DFT results

Mn₃WB₈ [Fmmm, #69] / DFT-PBEsol (remark: doubtful: the cell and its end members may not have kept one structure) / enthalpy of mixing ΔH_mix from the P6/mmm end members MnB₂ and WB₂: 21.99 meV/atom
MnFeNi₄Cu₂N₂ [I4/mmm, #139] / PBEsol+DMFT (remark: not the ground state) / maximum long-time d-shell magnetic moment in the paramagnetic phase: 3.414 μB / maximum instantaneous local moment of a d shell: 3.594 μB
La₃Zn₂Ga [Cmmm, #65] / DFT-PBEsol / compression modulus: 54 GPa
Y₂AsTe [R3̄m, #166], keeping the Y₂PTe lattice / DFT-r2SCAN / theoretical VBM–CBM gap: 0.00 eV
HfZr₂N₃ [P6̄m2, #187], keeping the HfNb₂N₃ lattice / DFT-r2SCAN / bulk resistivity at room temperature: 15.8 uOhm cm
Pb₆MgSe₇ [I4/mmm, #139] / SevenNet-0 (machine-learned potential) / V/N: 29.0 Å³ per atom
YZnPS [R3̄m, #166] / rVV10 / compression modulus: 45 GPa
NaRh₃B [P6/mmm, #191] / DFT-r2SCAN / formation energy per atom: -0.09 eV/atom
Ti₄C₂GeCd [P6̄m2, #187] / SevenNet-l3i5 (machine-learned potential) / V/N: 14.3 Å³ per atom
Nb3Pd [Cmmm] / DFT-r2SCAN / theoretical VBM–CBM gap: 0.00 eV
Ca₃Ni₂O₅ [Immm, #71] / WC / DOS near EF (about ±0.2 eV): 0.471 states/eV per atom / spin polarization near the Fermi level: -54.96 % / max. atomic spin moment ms: 0.278 μB
GeSi2N4 [Fd-3m], at 5 GPa / DFT-PBEsol / theoretical lowest direct band-gap energy E_dir: 3.320 eV